Simulation summary

DFT-PBEsol predicts that orthorhombic MnFePtCo (Imm2, #44) (uniaxial strain ε = -1.2% along [100]) has a magnetic moment of 0.00 μ_B/atom.